compound & case & method & remark & result \\
\hline
reaction Rh(acac)(cod)* → Rh(CH3C(O)CHC(CH2)O)(cod)* + H* on Rh(211) precovered with 5.6 Al per nm² & 1.78 nm² cell, acac: acetylacetonate, cod: 1,5-cyclooctadiene & harmonic transition-state theory on RPBE//rev-vdW-DF2 & it may split as it lands; may be too fast, as any rise to the separated fragments isn't counted & log10 of the forward rate constant in s⁻¹ (200 °C) 8.5; log10 of the forward rate constant in s⁻¹ (300 °C) 9.3; log10 of the forward rate constant in s⁻¹ (400 °C) 9.9 \\
bond-breaking step BH₃* → BH₂* + hydrogen adatom on molybdenum (110) with a preadsorbed N(CH₃)₂ density of 2.7 nm⁻² & 1.12 nm² surface supercell & harmonic transition-state theory on rev-vdW-DF2 & this method missed its lab check on clean surfaces' barriers & log10 of the forward rate constant in s⁻¹ (200 °C) 11.0; log10 of the forward rate constant in s⁻¹ (300 °C) 11.4; log10 of the forward rate constant in s⁻¹ (400 °C) 11.8; log10 of the backward rate constant in s⁻¹ (300 °C, per site at unit coverages) 8.0 \\
the reaction H2* → 2 H* on Ir(211) precovered with 9.1 H per nm² & 1.09 nm² cell & harmonic transition-state theory on RPBE//rev-vdW-DF2 & a stray imaginary mode, so a lower structure may lie near; the saddle is mainly another motion than the bond's breaking & log10 of the forward rate constant in s⁻¹ (200 °C) 8.4; log10 of the forward rate constant in s⁻¹ (300 °C) 8.8; log10 of the forward rate constant in s⁻¹ (400 °C) 9.1; log10 of the backward rate constant in s⁻¹ (300 °C, per site at unit coverages) 7.4; log10 of the reaction probability per collision from the gas (300 °C, if the layer doesn't block it) -2.9 \\
reaction H₂O* + F* → HF* + OH* on Ru(0001) precovered with 11.8 F per nm² & 1.02 nm² surface supercell & harmonic transition-state theory on RPBE//rev-vdW-DF2 & - & log10 of the forward rate constant in s⁻¹ (200 °C, per site at unit coverages) 0.9; log10 of the forward rate constant in s⁻¹ (300 °C, per site at unit coverages) 3.0; log10 of the forward rate constant in s⁻¹ (400 °C, per site at unit coverages) 4.5 \\